{"compound": "[VO₂F₂(OH)]²⁻(aq) + H⁺(aq) + e⁻ ⇌ [VOF₂(OH)₂]²⁻(aq)", "method": "ωB97M-V/C-PCM//B3LYP-D4 with no outer waters", "remark": "the same calculation in ωB97M-V/SMD missed its lab check", "standard reduction potential on the SHE scale [V]": 0.90}
{"compound": "rearranged form of bare monoclinic HfO2(001), then modified (O replaced by S: 2.8 per nm²)", "system": "recoil ejection of Hf from the surface, kick along the outward normal to the Hf atom, which has 4 Hf-O and 2 Hf-S bonds to the surface and lies 1.16 Å below the highest atom, 1.06 nm² cell at 0 K", "method": "RPBE on r2SCAN geometries", "remark": "not checked against measurements", "energy required to fully detach neutral Hf without re-optimisation of any atomic positions [eV]": 19.86}
{"compound": "Bi3SbTe6", "space_group": "R-3m", "system": "interstitial Si, an ordered alloy, with the pure elements as reservoirs", "method": "r2SCAN+rVV10 with HSE06 band edges", "remark": "a lower state may be missing; not checked against measurements", "formation energy with the Fermi level at midgap [eV]": 1.62, "lowest-formation-energy charge state at midgap [e]": 2}
{"compound": "monoclinic Ga₂O₃", "system": "vacancy–Mg complex (VGa–MgGa), 4-fold O-coordinated Ga site (mean distance 1.84 Å) and 6-fold O-coordinated Ga site (mean distance 2.00 Å), total magnetic moment 2 μB for q = -2 and 1 μB for q = -3, metastable configuration for q = -2", "method": "HISS", "remark": "the pair isn't bound at some charges; an unsure charge correction; its two charges lie on unlike sites; from an extrapolated curve; such barriers missed their lab check, and real ones can be far lower", "classical activation energy for electron capture at charge -2, from the CC diagram [eV]": 0.25}
{"compound": "attack of water on silicon (modeled by the Si(SiH₃)₂(OH)-H cluster), aided by NH₃(aq), with rupture of the Si–H bond", "system": "explicit solvation by 3 further H2O, 1 mol dm⁻³ etchant, by an associative mechanism", "method": "r2SCAN-D4/SMD//B3LYP-D4", "remark": "this method missed its lab check; no saddle was found, so a constrained structure stands in for it", "G_rel(TS2) at 25 °C (Si–H bond rupture, isolated reactants = 0) [kJ mol⁻¹]": 58.7}
{"compound": "gaseous SF2Cl", "system": "name: chlorodifluorosulfur", "method": "binary-encounter-Bethe (BEB) theory on G0W0 levels//ωB97X-D3(BJ)", "remark": "not checked against measurements", "⟨σ_ion v⟩ for Maxwellian electrons at kT_e = 2 eV [m³/s]": 1.2e-16, "⟨σ_ion v⟩ for Maxwellian electrons at kT_e = 3 eV [m³/s]": 1.2e-15, "⟨σ_ion v⟩ for Maxwellian electrons at kT_e = 5 eV [m³/s]": 8.8e-15, "⟨σ_ion v⟩ for Maxwellian electrons at kT_e = 10 eV [m³/s]": 5.2e-14}
{"compound": "the gas-phase protolysis SiCl(CH3)3 + HBr → SiBr(CH3)3 + HCl", "method": "transition-state theory with Eckart tunneling on ωB97M-V//ωB97X-D3(BJ)", "remark": "this method missed its lab check on rates", "log₁₀ reaction probability per collision (100 °C, high-pressure limit)": -24.4, "log₁₀ reaction probability per collision (200 °C, high-pressure limit)": -20.0, "log₁₀ reaction probability per collision (300 °C, high-pressure limit)": -17.2, "log₁₀ reaction probability per collision (400 °C, high-pressure limit)": -15.1}
{"compound": "H-terminated Ge(001)-(2×1) except at the reaction site", "system": "reaction H* + Br* → HBr(g) (recombinative desorption) at the two atoms of one dimer (Ge-H and Sn-Br), 2.56 nm² simulation cell", "method": "r2SCAN+rVV10", "remark": "this method missed its lab check on barriers; no saddle was found", "forward activation energy [eV]": 2.17}
{"compound": "NH-terminated TiN(111), with NH occupying all the next-layer N sites", "system": "band of the antisymmetric Ti-N stretch of N bonded to Mo and three Ti (mixed with the antisymmetric Ti-N stretch of NH bonded to three Ti; Mo-Cl stretch of Cl bonded to Mo; one mode per cell) at the reacting site after the step N-H* + MoO2Cl2 → N-MoO2Cl* + HCl, slab model with a cell area of 0.9 nm²", "method": "rev-vdW-DF2", "remark": "an idealized termination; the product may have lower forms", "bond length averaged over the stretching bonds [Å]": 2.113}
{"compound": "polar Pca2_1 Hf₀.₅Zr₀.₅O₂(001) slab between the O faces of two IrO₂(100) electrodes shorted together", "system": "8 cation planes thick, ordered alloy, rutile IrO2 strained to fit the film, abrupt single-domain model, polarization counted from cubic fluorite, with 1 O removed for each outermost cation at its top interface, polarized away from the top interface", "method": "PBEsol on r2SCAN+rVV10 geometries", "remark": "not checked against measurements; an electrode reconstructed", "normal component of the electric field within the film (negative if directed against the polarisation) [MV/cm]": -4.9}
{"compound": "GaN", "system": "Ge–Fe complex (GeGa–FeGa), charge 0, spin 2, about C1 symmetry, nucleus: Ga with 4 N at 1.90 to 2.00 Å, 3.17 Å from the atom with the most spin", "method": "DD-PBE0 on HSE06 geometries", "remark": "the sign means little, as η is near 1", "e²qQ/h for ⁶⁹Ga [MHz]": 17.7}
{"compound": "Si(111) with a single hydrogen atom chemisorbed on each first-layer silicon atom", "system": "etch step (*Si)GeH2Cl + H(g) → *Si• + GeH3Cl(g) (H• breaking the last Ge-Si back bond, from the Ge side), lateral cell size: 1.15 nm²", "method": "r2SCAN+rVV10", "remark": "its k-points omit Γ, so the gap may be too wide", "HOMO level of the slab before the etch step (E_vac = 0) [eV]": -5.34, "energy of the lowest unoccupied state of the initial slab, referenced to vacuum [eV]": -3.91, "highest occupied eigenvalue of the reacted slab, referenced to the vacuum level, with no gas-phase products present [eV]": -5.06, "E_LUMO − E_vac of the slab (after the step, any gaseous product desorbed) [eV]": -3.94}
{"compound": "(101) surface of α-cristobalite SiO₂ with 4.9 Q³ silanols/nm²", "system": "band of the antisymmetric Ru-C stretch of C bonded to O and Ru (mixed with the torsion of OH bonded to Si; one mode per cell) at the reacting site after the step Ru(chd)(CO)3 → Ru(chd)(CO)2* + CO (chd = 1,3-cyclohexadiene), slab model with a cell area of 1.6 nm²", "method": "r2SCAN+rVV10", "remark": "the product may have lower forms", "bond length averaged over the stretching bonds [Å]": 1.864, "Cartesian harmonic force constant k coupling the two atoms along their bond [eV/Å²]": 12.4, "participation of the named motion in the band [%]": 42}
{"compound": "unmodified aluminum (111)", "system": "ordered monolayer of the phosphonic acid C12H27O3P (R-PO(OH)2 → RPO3* + H2, R = dodecyl), coverage 4.84 molecules nm⁻², 1 per surface cell", "method": "r2SCAN+rVV10 on rev-vdW-DF2 geometries", "remark": "not checked against measurements", "bare-surface work function Φ0 [eV]": 4.21}
{"compound": "a shorted capacitor of polar (Pca21) Hf0.5Zr0.5O2 (001) between W(110) electrodes", "system": "8 cation planes thick, ordered alloy, bcc W strained to fit the film, abrupt single-domain model, polarization counted from cubic fluorite, with 1/2 F added for each outermost cation at its top interface, at the top electrode", "method": "PBEsol on r2SCAN+rVV10 geometries", "remark": "the same calculation in r2SCAN+rVV10 missed its lab check; includes any change in the interface's bonding", "electron barrier change ΔΦn upon polarization switching (away from the electrode minus toward it) [eV]": -0.74}
{"compound": "V_O close to the interface of SiO₂ with unstrained Si₀.₂₅Ge₀.₇₅(001)", "system": "5.4 Å into the amorphous SiO2 from interface 1, total charge 0, reaction: Si-Si + H2 → Si-H + H-Si", "method": "HSE", "remark": "one path at one site in one model; not checked against measurements", "EIS relative to neutral site + H₂(g) [eV]": 0.22, "ΔETS vs. neutral site + H₂(g) [eV]": 2.41, "final-state energy relative to the isolated neutral site and gas-phase H₂ [eV]": -0.87}
{"compound": "zircon (ZrSiO₄)", "system": "Zr vacancy defect (VZr), N↑ − N↓ equivalent to 0 μB at q = -2 and 1 μB at q = -3", "method": "HISS", "remark": "a lower electronic state was found; one charge is never the lowest (negative U); the carrier changes its orbital on the way; one vibration describes it poorly; from an extrapolated curve; such barriers missed their lab check, and real ones can be far lower", "classical activation energy for electron capture at charge -2, from the CC diagram [eV]": 0.04}
{"compound": "an O vacancy near the interface of amorphous HfO2 on amorphous SiO2", "system": "1.5 Å into the amorphous SiO2 from interface 1", "method": "HISS", "remark": "one site in one model; shallow levels aren't counted; the carrier is trapped on other atoms nearby", "thermodynamically stable charge state with EF at the valence band maximum of amorphous HfO₂ [e]": 2, "stable charge state at the CBM of amorphous HfO₂ [e]": -2}
{"compound": "reaction Ni(Cp)* → Ni* + (Cp)* on Ni/Si-terminated NiSi(111) precovered with 10.4 O per nm²", "system": "periodic surface cell of 1.16 square nanometres", "method": "rev-vdW-DF2", "remark": "this method missed its lab check on clean surfaces' barriers; the layer has a lower arrangement that the search missed; the saddle has no imaginary mode on a rigid slab; the surface itself rearranges; counts from the reactant's rearranged layer; the top may be too high, as its layer is in a higher form than the reactant's; the search may have missed a lower arrangement of the layer; may include a further rebuilding of the surface", "ΔETS relative to the clean surface (gas-phase reference for both) [eV]": -0.02}
{"compound": "α-Al₂O₃", "system": "Cu–Mg complex (Cuᵢ–Mg_Al), charge +1, spin 1/2, about C1 symmetry, nucleus: Al with 6 O at 1.82 to 1.98 Å and 1 Cu at 2.26 Å, 2.26 Å from the atom with the most spin", "method": "HSE", "remark": "the isotropic part lacks core polarization", "²⁷Al isotropic hyperfine coupling constant [MHz]": -5.38, "²⁷Al anisotropic hyperfine constant b (A∥ = a + 2b) [MHz]": 0.92}
{"compound": "freestanding (210) film of orthorhombic TiO₂ (brookite, space group Pbca) with a thickness of 4 cation layers", "system": "planes indexed using lattice constants 9.2, 5.4, 5.1 Å, after adsorption of 4 HF on each face of the 73 Å² cell", "method": "r2SCAN on r2SCAN+rVV10 geometries", "remark": "not checked against measurements; these methods wrongly put other TiO2 phases below rutile", "formation energy from bulk rutile (P42/mnm) and free HF molecules at 0 K [meV per cation]": -171.9, "energy of the bulk counterpart above bulk rutile (P42/mnm) [meV per cation]": -28.7}
{"compound": "(110) face of GaSb with no preadsorbed species", "system": "etch step HF(g) → F (on 1 Ga) + H (on 1 Sb) (HF splitting its H-F bond, starting over Ga and Sb), lateral cell size: 1.58 nm²", "method": "r2SCAN+rVV10", "remark": "its k-points omit Γ, so the gap may be too wide", "HOMO level of the slab before the etch step (E_vac = 0) [eV]": -5.12, "energy of the lowest unoccupied state of the initial slab, referenced to vacuum [eV]": -3.78}
{"compound": "MgO", "system": "N–N complex (NO–NO), charge +2, spin 1, about D2h symmetry, nucleus: Mg with 4 O at 1.91 to 2.17 Å and 2 N at 2.01 to 2.03 Å, 2.01 Å from the atom with the most spin, mean of 2 alike", "method": "HSE", "²⁵Mg quadrupolar coupling constant CQ [MHz]": 10.6, "EFG asymmetry (Vxx − Vyy)/Vzz": 0.24, "Voronoi spin population of the atom [electrons]": 0.034, "site-projected net spin of s character (PAW sphere) [electrons]": -0.003, "l = 1 component of the spin population in the atom's PAW sphere [electrons]": 0.003, "integrated d spin density inside the atomic PAW sphere [electrons]": 0.009}
{"compound": "amorphous Ta2O5 with 4.7 OH per nm²", "system": "surface O atom (bonded to 2 Ta, and to Ti of the adsorbate; 2.6 Å below the adsorbate-free surface's top heavy atom) beside the adsorbed product of the step O-Ti(OiPr)3* + H2O → O-Ti(OH)(OiPr)2* + iPrOH (earlier: Ti(OiPr)4 binds at O-H and loses OiPr as iPrOH), coverage 0.79 per nm²", "method": "r2SCAN+rVV10", "remark": "one small patch, and a learned potential made the glass; the surface is metastable, as it has a lower form; the product may have lower forms", "shortest O-Ta bond distance [Å]": 1.81, "longest O–Ta bond length [Å]": 2.24, "O(surface)-Ti(adsorbate) bond distance [Å]": 2.27}